ωB97M-V/SMD//B3LYP-D4 run on TS1 (Si(OH)3-OSi(OH)2F + HF, Si–O cleavage, SiO2 cluster model, aq.), 3 further explicit waters, etchant at 1 mol/L, associative path; at this point: Si-F forms and 2 H transfers finished: Wiberg bond index of the Si–O bond to the leaving group = 0.62, IAO charge on the central Si atom = 1.91 e, IAO atomic charge on the departing O atom = -1.03 e, Wiberg bond index of the forming Si–F bond = 0.23
r2SCAN on HSE06 geometries run on wurtzite GaN (P63mc), Fe on Ga's site next to Sc on Ga's site, charge +1, spin 2, about C1 symmetry, nucleus: Ga with 4 N at 1.93 to 1.99 Å, 3.19 Å from the atom with the most spin finished: ⁶⁹Ga quadrupolar coupling constant C_Q = 14.3 MHz, local spin population from Voronoi analysis = 0.013 electrons
r2SCAN ΔSCF on r2SCAN+rVV10 geometries run on OH-terminated amorphous Ta2O5 (4.7 OH nm⁻²), surface O atom (bonded to H and Ta, and to Ti of the adsorbate; donating an H bond to O; 1.1 Å below the adsorbate-free surface's top heavy atom) beside the adsorbed product of the step O-Ti(OiPr)3* + H2O → O-Ti(OH)(OiPr)2* + iPrOH (earlier: Ti(OiPr)4 binds at O-H and loses OiPr as iPrOH), coverage 0.79 × 10¹⁴ cm⁻² (remark: its lab check passed, but had no case like this; one small patch, and a learned potential made the glass; the surface is metastable, as it has a lower form; the product may have lower forms) finished: O 1s core-level binding energy (CLBE, from the surface's pre-adsorption vacuum level, aligned to one measured peak) = 536.07 eV, O 1s CLS relative to the substrate component = 0.83 eV, O 1s initial-state shift vs. the substrate line = 0.02 eV, final-state (screening) contribution to the O 1s binding energy shift from the substrate line = 0.81 eV
r2SCAN+rVV10 run on initially bare InP(110), after adsorbing 16.3 Br per nm², 1.47 nm² cell (remark: a lower structure may exist; a rebuilt layer, which a real surface needn't reach; from a provisional projection) finished: mean ICOHP for Br-In pairs where the added Br binds to 2 In = -3.31 eV, ⟨ICOBI⟩(Br–In), added Br, CN_In = 2 = 0.52
r2SCAN+rVV10 run on ferroelectric Pca2_1 Hf0.5Zr0.5O2(001) film sandwiched between W(110) electrodes under short-circuit conditions, thickness 8 cation layers, ordered alloy, bcc-W strained to the film's in-plane lattice, single domain, abrupt interfaces, cubic fluorite as the polarization reference, top interface enriched by 1/2 F per outermost cation, polarization pointing up (remark: not checked against measurements) finished: E_⊥ in the film (normal to the film plane, negative if opposing P) = 3.2 MV/cm
r²SCAN run on wurtzite ZnO (P63mc), In on Zn's site next to N on O's site, in its lowest form at each charge (remark: not checked against measurements) finished: Ω_rel at q = 0 = 7.8 Å³, formation energy sensitivity to equibiaxial tensile strain in the (001) plane for the defect with charge 0, ∂E_form/∂ε = -81 meV/%, slope of defect formation energy vs. axial tensile strain, uniaxial stress in the [100] direction, q = 0 = -21 meV/%
rev-vdW-DF2 run on low-cristobalite SiO2(101) (single-silanol coverage: 4.9 nm⁻²), band of the Hf-O stretch of OH bonded to Hf (mixed with the bend of OH bonded to Hf; the lower in wavenumber of 2 such; one mode per cell) at the reacting site before the step O-Hf(C5H5)(OH)2* + H2O → O-Hf(OH)3* + CpH (earlier: HfCp(NMe2)3 binds at O-H and loses NMe2 as HNMe2, then H2O replaces the grafted group's NMe2 with OH, releasing HNMe2 (twice)), slab model with a cell area of 1.6 nm² finished: mean length of the bonds involved in the stretch = 1.992 angstrom
r²SCAN run on boron in place of an ruthenium atom in amorphous Ru50Ti50, mean across local environments, one per site (remark: a learned potential made the glass) finished: Bader charge of B = -0.96 e, Bader atomic volume of B = 12.3 Å³, m_B = 0 Bohr magnetons, distance from B to its nearest neighbor = 2.27 angstrom
HSE06 ΔSCF on r2SCAN+rVV10 geometries run on Ge(100)-(2×1), with one OH and one H on each dimer, and every OH on the same side of the row, N atom (in C6H18N3Ti; bonded to 2 C and Ti; accepting an H bond from O; one of 3 alike) of the adsorbed product of the step O-H* + Ti(NMe2)4 → O-Ti(NMe2)3* + HNMe2, coverage 0.78 per nm² (remark: its lab check passed, but had no case like this; the product may have lower forms) finished: N 1s core-level binding energy (CLBE, from the surface's pre-adsorption vacuum level, aligned to one measured peak) = 402.52 eV
HSE06 run on MgO (Fm-3m), S on O's site, charge +3, spin 1/2, about C1 symmetry, nucleus: O with 6 Mg at 2.10 to 2.17 Å, 2.84 Å from the atom with the most spin (remark: this charge is never the stable one) finished: integrated p spin density inside the atomic PAW sphere = 0.074 electrons
optB88-vdW on rev-vdW-DF2 geometries run on bare tetragonal W2N(001), of the β-Mo2N type, ordered monolayer of the amine C4H11N (R-NH2 → RNH2*, R = butyl), 5.46 molecules per square nanometre, with 1 in the computational cell (remark: not checked against measurements; the uncoated surface has a lower, rebuilt form) finished: energy of reaction per attached molecule starting from the unfunctionalised substrate and the gas (negative if downhill) = -1.68 eV
optB88-vdW//rev-vdW-DF2 run on decomposition of surface-bound RuF5 to surface-bound RuF4 and F on Al-terminated RuAl(100) bearing an F precoverage of 11.2 per nm², periodic surface cell of 1.07 square nanometres (remark: the same calculation in rev-vdW-DF2 missed its lab check on clean surfaces' barriers; the surface itself rearranges; the layer rearranges into a higher form than its reference, and a lower one may exist; any barrier to entering the layer is left out) finished: energy of the activated complex relative to the reactant in the gas phase = -4.85 eV
harmonic transition-state theory on rev-vdW-DF2 run on reaction AlI3* → AlI2* + I* on Al-terminated θ-CuAl2(001) precovered with 2.2 Me-amd per nm², 1.83 nm² cell, Me-amd: N,N'-dimethylacetamidinate (remark: this method missed its lab check on clean surfaces' barriers; the layer rearranges into a higher form than its reference, and a lower one may exist; the layer has a lower arrangement that the search missed; may be too fast, as any rise to the separated fragments isn't counted) finished: log10(k_f/s⁻¹) at 200 °C = 8.4, log10(k_f/s⁻¹) at 300 °C = 9.1, log10(k_f/s⁻¹) at 400 °C = 9.7
r2SCAN+rVV10 run on bare Ir(111), surface Ir atom (bonded to 9 Ir, and to Ta of the adsorbate; 0.1 Å above the adsorbate-free surface's top heavy atom) beside intact adsorbed TaF5, coverage 0.98 per nm² finished: shortest Ir–Ir bond length = 2.69 angstrom, d_max(Ir–Ir) = 2.75 angstrom, Ir–Ta bond length to the adsorbate = 2.72 angstrom
r2SCAN+rVV10 run on single CO molecule + free-standing monolayer h-BN with an 16-atom, four-ring pyrene-shaped pore and 10 rim atoms each terminated by one H, in the vdW physisorption well on the side called upper, the two sides of the relaxed defect not being equivalent finished: height of its centre of mass above the sheet's mid-plane = 0.83 Å, lateral distance of the center of mass from the defect center = 0.80 angstrom, angle between the line from the molecule's O to its C and the normal that points away from the sheet = 127 degrees, net Bader charge on the molecule = 0.00 e, closest C(molecule)···H(sheet) contact = 2.65 angstrom, closest O(molecule)···H(sheet) contact = 2.57 angstrom
ωB97M-V/SMD//B3LYP-D4 run on aqueous scission of the germanium–silicon bond in GeH3-SiH3 (a molecular model for SiGe) by HF in the presence of H3O⁺, 3 more waters included explicitly, 1 mol dm⁻³ etchant with its components already associated, proceeds directly with no adduct (remark: this method missed its lab check) finished: electronic energy of the reactant complex relative to the isolated reactants = -18.8 kJ/mol, apparent electronic barrier ΔE‡ from the separated reactants, Ge-F forms, Ge-Si breaks and 3 H transfers = 143.9 kJ/mol, electronic energy of the post-reaction complex with respect to the separated reactants = -40.3 kJ/mol
HSE06 run on θ-Al2O3, Va_Al center, 4-fold O-coordinated Al site, mean distance 1.77 Å, total magnetic moment 2 μB for q = -1 and 1 μB for q = -2, metastable configuration for q = -2 finished: generalized coordinate change ΔQ, charge states -1/-2 = 1.57 amu^½ Å, largest single-atom relaxation between charge states -1 and -2 = 0.16 angstrom
HSE06 ΔSCF on r2SCAN geometries run on amorphous In-Ga-Zn oxide (In:Ga:Zn = 1:1:2), Zn atom (neighbours O at 1.98, 1.99 and 2.00 Å; H at 1.60 Å; nearest metal Zn at 2.77 Å; 1.6 Å from the defect) at an O vacancy holding two H (charge 0; as two H on metals; the missing O was bonded to 1 Ga and 2 Zn; nearest metals Ga at 1.9 Å, Zn at 1.9 Å, Zn at 2.1 Å, Zn at 3.1 Å and Ga at 3.3 Å) (remark: not checked against measurements; a learned potential made the glass) finished: Zn 2p BE shift vs. mean Zn BE of the defect-free film = 0.06 eV
r²SCAN run on fluorine substituting for oxygen in amorphous indium zinc oxide with In:Zn = 2:1, per-site values, averaged (remark: a learned potential made the glass; not checked against measurements; the sites that gave a value needn't be typical; some of the neutral vacancies are shallow in r2SCAN, and may ionise in a larger cell) finished: Fermi level, counted upwards from the conduction band minimum, at which the ion takes two electrons and parts into a neutral O vacancy and a distant ion (charge +1) = 1.04 eV
PBEsol ΔSCF on r2SCAN+rVV10 geometries run on adsorbate-free Co (0001) facet, surface Co atom (bonded to 9 Co, and to 2 O of the adsorbate; 0.3 Å above the adsorbate-free surface's top heavy atom) beside the adsorbed product of the step O2 → O* + O* (O2 dissociates at its O-O bond), coverage 1.19 × 10¹⁴ cm⁻² (remark: its calibration, in a metal, may not carry over; the product may have lower forms; about the mean of a spin-split line) finished: Co 2p3/2 binding energy (referenced to the Fermi level, calibrated to one measured line) = 778.35 eV
r2SCAN molecular dynamics run on S-for-O substituted monoclinic HfO2(-111) at 3.1 atoms/nm², from an initially bare slab, recoil ejection of HfS from the surface, 17.27 eV recoil along the outward surface normal applied to HfS as a unit, bridging ligands included, 4 Hf-O, 1 Hf-S and 1 S-Hf surface bonds, Hf 1.48 Å beneath the topmost atom, 1.31 nm² supercell, T = 0 K, single MD trajectory, fragment taken as the kicked atoms with any ligands carried along, less any that detached (remark: may be off, as the trajectory didn't conserve energy well) finished: normal-component kinetic energy of the leaving fragment at 14.43 fs = 15.18 eV, normal-component kinetic energy of the leaving fragment at 29.12 fs = 12.31 eV, normal-component kinetic energy of the leaving fragment at 42.4 fs = 10.20 eV, normal-component kinetic energy of the leaving fragment at 60.1 fs = 7.80 eV, normal-component kinetic energy of the leaving fragment at 80.83 fs = 5.42 eV, normal-component kinetic energy of the leaving fragment at 107.83 fs = 3.13 eV
HSE06 run on zinc-blende GaSb, Ni_Ga center, net spin moment: 2 μB for charge -1, 1 μB for charge -2 finished: E(-/2-) - E_VBM = 0.60 eV, E_CBM - E(-/2-) = 0.16 eV
r2SCAN+rVV10 run on polar orthorhombic (Pca21) ZrO2 with Sr on 6.25% of the cation sites and Ta on 12.5% of the cation sites, stress-free, one quasi-random Zr26Ta4Sr2O64 cell finished: effective CN of O = 3.2, mean bond distance of O to its bonded neighbours = 2.130 angstrom
HISS run on zinc-blende GaAs (F-43m), As_i center, M_tot = 0 μ_B at q = +1, M_tot = 1 μ_B at q = 0, metastable state at q = 0 (remark: one vibration describes it poorly; such barriers missed their lab check, and real ones can be far lower) finished: E_b,n (classical, CC diagram, q = +1 before capture) = 0.06 eV